DFT results

H-covered Si₀.₅Ge₀.₅(100) surface (2×1, 1 H on each dimer atom), etch step (*Ge)2(*SiH)Ge• + FNO(g) → (*Ge)2(*SiH)GeF + NO(g) (the dangling bond taking F from FNO), simulation cell of 1.22 nm² / r²SCAN+rVV10 (remark: this method missed its lab check on barriers; no saddle was found; one random arrangement of the alloy; semilocal DFT tends to lower or remove radicals' barriers; the barrier from the intact adsorbed state is unknown) / forward barrier from the starting geometry of the path 0.00 eV
isolated F adatom on Nb(100) / r²SCAN+rVV10 (remark: not checked against measurements) / adsorption energy referenced to the isolated gas-phase atom (negative if bound) -5.983 eV
a shorted capacitor of polar (Pca21) ZrO2 (001) between W(110) electrodes, 8 cation planes thick, bcc W strained to fit the film, abrupt single-domain model, polarization counted from cubic fluorite, with 1/2 O added for each outermost cation at its top interface, polarized away from the top interface / LDA on r²SCAN+rVV10 geometries (remark: the same calculation in HSE06 missed its lab check) / electron barrier Φ_e at the interface with negative bound polarization charge 1.21 eV / n-type Schottky barrier with polarisation pointing towards the interface 1.58 eV / hole barrier Φ_h at the interface with negative bound polarization charge 2.59 eV / hole Schottky barrier height with polarization pointing toward the interface 2.23 eV
a free-standing (001) film of 6 cation layers cut from polar orthorhombic (Pca21) Hf0.5Zr0.5O2, polar axis c, Hf and Zr in alternate planes, with 2 × (O replaced by NH) on each face per 26 Å² cell, faces named by its polarization as cut / r²SCAN+rVV10 (remark: not checked against measurements; the film left that phase as it relaxed, and what it became depends on the search) / excess normal force per unit width per face along the 5.04 Å cell edge (positive in tension) -2.18 N/m / surface excess stress per side of the slab, at right angles to the 5.04 Å cell axis (negative if compressive) 1.40 N/m / magnitude of the excess shear stress per face along the 5.04 Å cell edge 4.43 N/m